Crystal & Method & Remark & per-path rate constant for interlayer hopping down the step at 250 °C [s⁻¹] & per-path rate constant for interlayer hopping down the step at 400 °C [s⁻¹] \\
\hline
single In atom adsorbed at an A-type, square-microfaceted step of Au(111) & transition-state theory on r2SCAN+rVV10 & this method missed its lab check on barriers; only a scale, as the barrier is under 3 kT & 6.3e+10 & 1.1e+11 \\